NbTaAsP (space group Imm2, No. 44), ε_[100] = -1.5%, uniaxial; GGA-PBEsol; longest distance from P to its first shell of neighbours: 2.540 Å; mean transverse strain: 0.492 %
Cd4P6ICl (space group C2), -0.8% biaxial strain in the (010) plane; r²SCAN; longest distance from P to its first shell of neighbours: 2.193 Å; strain normal to the (010) plane: 0.712 %
GaB3N3P (space group Pmm2, No. 25), at 8 GPa; rev-vdW-DF2; longest distance from P to its first shell of neighbours: 1.875 Å; change in volume: -14.06 %
WP2 (space group Cmc21, No. 36), ε_[010] = +1%, uniaxial; GGA-PBE; longest distance from P to its first shell of neighbours: 2.174 Å; mean transverse strain: -0.235 %
FeLiP2O7 (space group P21, No. 4), ε_[001] = -2%, uniaxial; GGA-PBE (remark: not the ground state); longest distance from P to its first shell of neighbours: 1.622 Å; mean transverse strain: 0.751 %
B4N3P (space group Cm, No. 8), -0.75% (001) biaxial strain; GGA-PBEsol; longest distance from P to its first shell of neighbours: 1.852 Å; strain normal to the (001) plane: 0.380 %
gamma-P3N5 (space group Imm2), at 4 GPa; GGA-PBEsol; longest distance from P to its first shell of neighbours: 1.740 Å; change in volume: -3.321 %
V2PBr (space group Amm2), at 5 GPa; GGA-PBE; longest distance from P to its first shell of neighbours: 2.464 Å; change in volume: -13.61 %
VTiP2 (space group Imm2, No. 44), +0.8% (010) biaxial strain; GGA-PBE; longest distance from P to its first shell of neighbours: 2.499 Å; strain normal to the (010) plane: -0.748 %
beta-CrPO4 (space group Cmcm), -3% biaxial strain in the (001) plane; r²SCAN (remark: not the ground state); longest distance from P to its first shell of neighbours: 1.562 Å; strain normal to the (001) plane: 2.664 %
Ga4PAs3 (space group Amm2, No. 38), ε_[100] = +2.4%, uniaxial; GGA-PBE; longest distance from P to its first shell of neighbours: 2.456 Å; mean transverse strain: -0.516 %
AlGa2NP2 (space group Imm2, No. 44), at 20 GPa; GGA-PBE; longest distance from P to its first shell of neighbours: 2.238 Å; change in volume: -13.90 %
InAlPAs (space group Pmm2); GGA-PBE; longest distance from P to its first shell of neighbours: 2.579 Å
V5P4Br4 (space group Cm, No. 8), +1% (001) biaxial strain; GGA-PBE; longest distance from P to its first shell of neighbours: 2.618 Å; strain normal to the (001) plane: -0.409 %
GaAl7N4P4 (space group Pm, No. 6), at 2 GPa; GGA-PBEsol; longest distance from P to its first shell of neighbours: 2.437 Å; change in volume: -1.637 %
MnPS3 (space group C2/m, No. 12), -1% (001) biaxial strain; rev-vdW-DF2; longest distance from P to its first shell of neighbours: 2.215 Å; strain normal to the (001) plane: 0.399 %